DFT results

hybrid DFT (HSE06) predicts that a single arsenic vacancy near the interface of fully strained Al0.25Ga0.75As on (001)-oriented GaAs (2.1 Å from interface 1 on the Al0.25Ga0.75As side, at a site with 1 Al and 3 Ga nearest neighbours) (remark: one site in one model; this method missed its lab check) has an isotropic 69Ga hyperfine parameter at the most spin-polarized atom in charge state -2 of 1437.0 MHz.
hybrid DFT (HSE06) gives Ga on As's site near the interface of Al2O3 on cation-terminated In0.5Ga0.5As(001) (2.6 Å into the In0.5Ga0.5As from interface 1, the upper cation-terminated (001) face of In0.5Ga0.5As against Al2O3, at a site bonded to 2 Ga + 2 In) (remark: one site in one model; this method missed its lab check) an isotropic 69Ga hyperfine parameter at the most spin-polarized atom in charge state -1 of 129.8 MHz.